crystal, system, theory, remark, transition level below conduction band (0/-2) [eV], transition level below conduction band (0/-1) [eV], transition level below conduction band (-1/-2) [eV]
an interstitial O2 molecule in amorphous InGaZnO4 of low density (5.53 g/cm³), "at a site beside a void where it rests at charge 0 as a triplet O2 molecule, with O bonded to no metal, and O bonded to no metal", DD-PBE0, "a learned potential made the glass; not checked against measurements, and a related check on crystals missed; one site in one model; includes a lasting rearrangement of the glass", 0.46, 0.45, 0.46